Calculated properties

ωB97M-V//PBE0-D3(BJ) predicts that the gas-phase reaction WOCl4(PH3) → WOCl4 + PH3 (remark: this method missed its lab check) has a Gibbs energy change on reaction at 298 K and 1 bar of -1 kJ mol⁻¹, a Gibbs energy change on reaction at 500 K and 1 bar of -30 kJ mol⁻¹ and a Gibbs energy change on reaction at 700 K and 1 bar of -58 kJ mol⁻¹.